First-principles data

| formula | symmetry | case | theory | result |
|---|---|---|---|---|
| Al8CuIr2Pt | #89 | point defect Zn_Cu, 1 in 4 | r2SCAN | density of states within about 0.4 eV of the Fermi level 0.408 states/eV per atom |
| Mo2Te8VW | #1 | point defect Te_Mo (q = 0) (site 2 of 2), 24-atom cell | PBEsol | density of states within about 0.4 eV of the Fermi level 0.299 states/eV per atom; spin polarisation near the Fermi level 3.77 %; net spin moment of the cell 1.225 μB; largest spin moment on one atom 1.605 μB |